Task: estimate the DFT-r2SCAN result for Cd2PtO4 in Pbam (on the lattice of Ca2PtO4).
Answer: lowest optical phonon at the zone centre (negative if imaginary) 70.94 cm⁻¹

Q: What does DFT-r2SCAN give for MgCd3S4 in P3m1?
A: The lowest optical phonon at the zone centre (negative if imaginary) is 35.76 cm⁻¹, the mean lattice thermal conductivity at 300 K is 10.29 W/(m K), the lattice thermal conductivity across the c axis at 300 K is 11.63 W/(m K) and the mean lattice thermal conductivity at 300 K with a single isotope of each element is 10.69 W/(m K).

Task: estimate the MACE-MPA-0 (machine-learned potential) result for SrCu$_3$O$_4$ in Cmmm, #65.
Answer: lowest optical phonon at the zone centre (negative if imaginary) 92.81 cm⁻¹

Q: What does r2SCAN+D3(BJ) give for BaSr2O3 in P-3m1?
A: The lowest optical phonon at the zone centre (negative if imaginary) is 68.79 cm⁻¹, the mean electronic relative permittivity is 3.683, the long-wavelength refractive index (mean over directions) is 1.919 and the birefringence (extraordinary less ordinary index) is -0.002.

Task: estimate the DFT-r2SCAN result for CdMoN$_2$ in P6$_3$/mmc, #194.
Answer: lowest optical phonon at the zone centre (negative if imaginary) 55.17 cm⁻¹

Q: What does SevenNet-0 (machine-learned potential) give for Sc$_3$Se$_2$S in Immm, #71 (+1% [001] uniaxial strain)?
A: The lowest optical phonon at the zone centre (negative if imaginary) is 76.24 cm⁻¹.

Q: What does optPBE-vdW give for ZrSSe in P2$_1$/m, #11 (ε$_{biax}$ = -0.75% in the (100) plane)?
A: The lowest optical phonon at the zone centre (negative if imaginary) is 64.39 cm⁻¹.

Q: What does MACE-MPA-0 (machine-learned potential) give for KGaSiS$_4$ in I$\bar{4}$, #82?
A: The lowest optical phonon at the zone centre (negative if imaginary) is 73.59 cm⁻¹.